Computed values

Compound, Space group, Case, Method, Theoretical band gap [eV], experiment
monoclinic Pd4AuAgSn4, Pm, -, HSE06 hybrid DFT, 0.00, -
orthorhombic InRuGa, Cmcm, -, mBEEF, 0.00, -
trigonal Hg3Zn5S6Te2, P3m1, "ε_[0001] = +1%, uniaxial", revPBE0, 1.23, -
high-temperature hexagonal barium aluminum oxide, -, (0001)-plane biaxial strain: +2.4%, PBE0, 6.08, unstrained BaAl2O4 (P63): band gap = 5.8 eV (approximate)
monoclinic C2MgN2Se2, P21/c, -, DFT-LDA, 2.85, -
L12 Fe3Pt, Pm-3m, +4.5% uniaxial strain along [110], r2SCAN meta-GGA, 0.00, -
α-selenious anhydride, -, "ε_[100] = -3.6%, uniaxial", PBE0, 5.67, -
monoclinic In3AlSb4, P2/m, applied [100]–[010] shear of +1.2%, HSE06 hybrid DFT, 0.00, -
tetragonal Fe5WSi4, P4/mmm, -, PBEsol+SOC, 0.00, -
orthorhombic Zr3NbTi2Ge4, Amm2, (100)-plane biaxial strain: +0.8%, PBEsol+SOC, 0.00, -
3R-Lu2CCl2, -, "ε_[1-100] = -2%, uniaxial", HSE06+D3(BJ), 1.58, -
tetragonal NiAuCu2In8, I4/mmm, -, HSE06 hybrid DFT, 0.00, -